HSE06 predicts that Al substituting for Si near the SiO2/Al0.25Ga0.75N interfaces on both polar faces (5.9 Å inside a-SiO2, from interface 1, the metal face (0001) of Al0.25Ga0.75N against SiO2, at a 4-fold O-coordinated site) (remark: one site in one model; shallow levels aren't counted) has a stable charge with the Fermi level at the VBM of Al0.25Ga0.75N of 1 e and a stable charge with the Fermi level at the CBM of Al0.25Ga0.75N of -1 e.